Task: estimate the sX-LDA result for the N(O) defect (site 12 of 13) in Ta3V3O13 [Cm] (1 in 26) (remark: doubtful: the cells may differ in a second way, such as a distortion that only some of them made, so their differences needn't come from the stated change).
Answer: theoretical widest gap near the Fermi level 2.836 eV and theoretical gap between filled and empty levels 2.836 eV

Task: estimate the optB88-vdW result for MgCd2ZnS4 [R3m].
Answer: theoretical widest gap near the Fermi level 1.422 eV and theoretical gap between filled and empty levels 1.422 eV

Task: estimate the DFT-HSE06 result for In2Ga2S5Se [C2].
Answer: theoretical widest gap near the Fermi level 0.937 eV and theoretical gap between filled and empty levels 0.937 eV

Task: estimate the r²SCAN50 result for In6GaPAs6 [Imm2].
Answer: theoretical widest gap near the Fermi level 2.568 eV and theoretical gap between filled and empty levels 2.568 eV

Task: estimate the r²SCAN+D3(BJ)-ATM result for wurtzite-derived BeSiN2.
Answer: theoretical widest gap near the Fermi level 5.795 eV and theoretical gap between filled and empty levels 5.795 eV

Task: estimate the DFT (LDA) result for a neutral S vacancy (next to 1 Hg and 3 Zn) in CdHg2Zn3S6 [P3m1] (48-atom cell).
Answer: theoretical widest gap near the Fermi level 0.455 eV and theoretical gap between filled and empty levels 0.455 eV

Task: estimate the r²SCAN+rVV10 result for the W(Lu) defect in zircon-type LuVO4 [I41/amd] (16.7% W).
Answer: theoretical widest gap near the Fermi level 2.095 eV and theoretical gap between filled and empty levels 0.285 eV
As measured, undoped LuVO4 (I41/amd) has a band gap of 3.8 eV (single crystal).

Q: What does DFT-HSE06 give for Bi3GaO6 [P21/c]?
A: The theoretical widest gap near the Fermi level is 3.174 eV and the theoretical gap between filled and empty levels is 3.174 eV.